First-principles data

We ran r2SCAN meta-GGA on Ti at the Σ11 (113)[1-10] symmetric tilt grain boundary in fcc Cu (substituting for Cu, 1.18 solute atoms per nm²) and found that its nearest-neighbor Ti-Cu distance (shortest) is 2.57 Å, its Bader charge of the Ti solute is 1.41 e and its increase in normal expansion over the pure, solute-free grain boundary is 0.06 Å.
We ran r2SCAN meta-GGA on the point defect Ti(Al) in tetragonal CuAl2 in I4/mcm (θ phase, 96-atom host supercell) and found that its shortest Ti-Cu interatomic distance is 2.67 Å, its off-center displacement of Ti is 0.18 Å, its Ti coordination number (CN) is 11, its relaxation volume ΔV_rel is 0.8 Å3, its minimum eigenvalue of the force-dipole tensor is -2.2 eV and its middle eigenvalue of the elastic dipole Pij is 1.4 eV.